Calculated properties

compound  case  theory  remark  reaction enthalpy at 298 K [eV]
reaction Ru(acac)3(g) + 3/4 AlH3(N(CH3)3)(g) → Ru(s) + 3/4 AlH3(g) + Hacac(g) + 19/4 C2H4(g) + 2 CO2(g) + 3/4 HCN(g)  Hacac: acetylacetone (enol), acac: acetylacetonate  ωB97M-V with measured sublimation enthalpies  this method missed its lab check  3.81
reaction MoCl5(g) + 5 Zn(C2H5)2(g) → Mo(s) + 5 Zn(C2H5)Cl(g) + 5 C2H4(g) + 5/2 H2(g)  -  ωB97M(2) with measured sublimation enthalpies  the same calculation in ωB97M-V missed its lab check  -1.78